DFT results

When a vacancy on the La sublattice in A-lanthanum oxide (charge 0, spin 1/2, about C1 symmetry, nucleus: La with 7 O at 2.28 to 2.81 Å, 4.03 Å from the atom with the most spin) is calculated with hybrid DFT (HSE06) (remark: a lower, rearranged state exists; the state is in doubt; the isotropic part lacks core polarization), the smallest-magnitude principal value of the ¹³⁹La hyperfine tensor is -2.40 MHz, the principal ¹³⁹La hyperfine coupling of second-largest magnitude is -3.77 MHz and the largest-magnitude principal value of the ¹³⁹La hyperfine tensor is -4.33 MHz.